Simulation summary

formula  symmetry  case  theory  remark  result
Sc1 Si4 Ti1 Zr4  P4/m  -  PET-OMat-S (machine-learned potential)  -  V/N 18.3 Å³/atom
Ag1 As1 Sr2  Fm3̄m  -  PET-MAD-S 1.6 (machine-learned potential)  -  E_form -0.81 eV atom⁻¹
Bi3 Sr2  Immm  -  hybrid DFT (HSE06)  -  E_form -0.78 eV atom⁻¹
Sc2SiGeSe6  R3  -3% biaxial strain in the (0001) plane  rVV10  without LO-TO splitting  top zone-centre optical mode 435 cm-1